First-principles data

formula, symmetry, theory, result
ABW-type AlRbSiO4, -, hybrid DFT (HSE06), computed least direct gap 6.36 eV; computed band gap with spin-orbit coupling 6.36 eV
MgTi(BO3)2, R-3, hybrid DFT (HSE06), computed least direct gap 4.69 eV